Calculations on Ag$_{15}$AuB$_{16}$O$_{32}$ (space group P1, No. 1) with r²SCANh yield a magnetization M of 0.0 μB per atom. Calculations on LiMgAlSi$_{3}$As$_{6}$ (space group P2$_{1}$, No. 4) with HSEsol yield a magnetization M of 0.0 μB per atom. With r²SCAN+rVV10, we obtain for AsS3 (space group P4132) a magnetization M of 0.0 μB per atom. Calculations on CsKC$_{14}$Bi$_{6}$ (space group P6, No. 168) with r²SCAN+rVV10 yield a magnetization M of 0.0 μB per atom. Calculations on Ca2Pd6B (space group Fm-3m) with DFT (PBEsol) yield a magnetization M of 0.0 μB per atom. Calculations on lanthanum scandium zirconium sulfide (La$_{2}$ScZr$_{4}$S$_{10}$) (space group C2/m, No. 12) with r2SCAN meta-GGA yield a magnetization M of 0.0 μB per atom. Calculations on Sc$_{4}$TeSe$_{4}$ (space group I4/m, No. 87) with r2SCAN meta-GGA yield a magnetization M of 0.0 μB per atom. Calculations on Rb4W4O13 (space group P4/mmm) with r2SCAN meta-GGA yield a magnetization M of 0.0 μB per atom.